Crystal & Symmetry & Method & Elastic shear modulus [GPa] & Elastic modulus (E) [GPa] \\
\hline
Li6SbTe2 & P-3m1 & r2SCAN+D4 & 9 & 25 \\
HfZn2Al & P4/mmm & DFT (PBEsol) & 78 & 191 \\
ordered SrZr$_{0.5}$Ti$_{0.5}$B$_{2}$O$_{6}$ & R$\bar{3}$ & DFT (r2SCAN) & 51 & 133 \\
Ti$_{13}$ScN$_{16}$ & P4/mmm & DFT (r2SCAN) & 200 & 478 \\
YSi$_{3}$O & P$\bar{3}$m1 & r2SCAN+rVV10 & 69 & 170 \\
Mg$_{2}$B$_{2}$O & R$\bar{3}$m & DFT (r2SCAN) & 113 & 273 \\
praseodymium aluminum germanide (Pr2AlGe4) & Pnma & DFT (PBEsol) & 34 & 89 \\
Dy6H8S5 & R-3m & r2SCAN+rVV10 & 76 & 182 \\
ordered Zr$_{0.75}$Ti$_{0.25}$N & I4/mmm & DFT (r2SCAN) & 163 & 407 \\
IrAsS & Pbca & r2SCAN+rVV10 & 115 & 285 \\
GaCo$_{8}$Fe$_{4}$Mn$_{3}$ & Pm$\bar{3}$m & DFT (r2SCAN) & 119 & 297 \\
W$_{2}$Li$_{3}$O$_{7}$ & Cmc2$_{1}$ & r2SCAN+rVV10 & 73 & 177 \\
W$_{2}$V$_{2}$BiSmO$_{12}$ & P2$_{1}$ & r2SCAN+U & 66 & 171 \\
Nb$_{3}$NiBi$_{2}$PbTlO$_{13}$ & P1 & DFT (r2SCAN) & 49 & 126 \\
Rh$_{2}$CaO$_{4}$ & Fd$\bar{3}$m & DFT (r2SCAN) & 30 & 85 \\
ordered Zr$_{0.5}$Ti$_{0.5}$Te$_{3}$ & Pm & r2SCAN+rVV10 & 19 & 48 \\